Calculated properties

1. Pb7SSe4Te2 [No. 12], H_{i}[0], 42-site supercell: HSE06 theoretical largest gap near EF 0.814 eV, theoretical E_gap (HOMO-LUMO) 0.000 eV
2. Sc5Te3 [No. 162], In_{Sc} (5-fold site), 1 in every 30 substituted: r2SCAN N(E) within ~0.4 eV of EF 0.789 states/eV per atom